Simulation summary

LiRbO in Pnma was studied in rev-vdW-DF2 (remark: with a line 67% as strong at 313 cm⁻¹), where its frequency of the strongest Raman line equals 510.5 cm⁻¹.